{"compound": "orthorhombic La4N2Se3", "space_group": "No. 58", "method": "SevenNet-l3i5 (machine-learned potential)", "lowest ω_opt(Γ) (< 0 if imaginary) [1/cm]": 29.96}
{"compound": "tetragonal HfW2GeO8", "space_group": "No. 123", "method": "SevenNet-l3i5 (machine-learned potential)", "lowest ω_opt(Γ) (< 0 if imaginary) [1/cm]": -158.9}
{"compound": "CdI2-type tin(IV) selenide", "system": "+2% uniaxial deformation along [1-100]", "method": "PBE+D3(BJ)", "lowest ω_opt(Γ) (< 0 if imaginary) [1/cm]": 123.9}
{"compound": "GeSi3", "space_group": "C2/m", "system": "at 1 GPa", "method": "GGA-PBEsol", "lowest ω_opt(Γ) (< 0 if imaginary) [1/cm]": 85.96}
{"compound": "orthorhombic ordered Si0.125Ge0.875", "space_group": "No. 25", "system": "under +2.25% shear between [100] and [010]", "method": "MACE-MPA-0 (machine-learned potential)", "lowest ω_opt(Γ) (< 0 if imaginary) [1/cm]": 79.81}
{"compound": "monoclinic Au10SnBi", "space_group": "No. 5", "method": "MACE-MPA-0 (machine-learned potential)", "lowest ω_opt(Γ) (< 0 if imaginary) [1/cm]": 14.61}
{"compound": "tetragonal TiNbRu2", "space_group": "No. 123", "system": "-2.25% strain along [110], no Poisson relaxation", "method": "GGA-PBEsol", "lowest ω_opt(Γ) (< 0 if imaginary) [1/cm]": 144.7}
{"compound": "HfSiO4", "space_group": "Cmmm", "system": "+1.5% uniaxial strain along [001]", "method": "PET-OMat-S (machine-learned potential)", "lowest ω_opt(Γ) (< 0 if imaginary) [1/cm]": 140.9}
{"compound": "tetragonal Ti2BiAlO6", "space_group": "No. 123", "method": "MACE-MPA-0 (machine-learned potential)", "lowest ω_opt(Γ) (< 0 if imaginary) [1/cm]": -202.8}
{"compound": "orthorhombic ordered GeIn0.5Ga1.5S4", "space_group": "No. 21", "method": "SevenNet-0 (machine-learned potential)", "lowest ω_opt(Γ) (< 0 if imaginary) [1/cm]": -191.2}
{"compound": "anatase (titania)", "system": "-3% biaxial strain parallel to (110)", "method": "Buckingham (force field)", "lowest ω_opt(Γ) (< 0 if imaginary) [1/cm]": 204.8}
{"compound": "cubic Li3Bi", "space_group": "Fm-3m", "method": "GGA-PBE", "lowest ω_opt(Γ) (< 0 if imaginary) [1/cm]": 160.0}